Calculated properties

Sr3Ca5N4Se (space group Cm) by PET-OMat-S (machine-learned potential) => bulk modulus 43 GPa
Ta3V2W (space group Cmmm) by GGA-PBEsol => bulk modulus 219 GPa
La3As2S (space group Immm) by GGA-PBEsol => bulk modulus 77 GPa
La2CuAuZn4Ge2 (space group Amm2) by PET-MAD-S 1.6 (machine-learned potential) => bulk modulus 83 GPa